Computed values

DFT (r2SCAN) gives D03 Fe3Ga ([001], [110] shear strain component = +6.75%) a mean distance to the nearest neighbour of 2.426 Å, a shortest distance from Fe to its first shell of neighbours of 2.424 Å and a longest distance from Fe to its first shell of neighbours of 2.596 Å.
MACE-MPA-0 (machine-learned potential) gives In3La [I4/mmm] a volume of 28.1 Å³ per atom.
DFT-PBEsol gives Be4ZnSe5 [I-4m2] a static permittivity of 8.3.
DFT (r2SCAN) predicts that Al2N3PSb2 [P3m1] has a density of states within about 0.2 eV of the Fermi level of 0.328 states/eV per atom.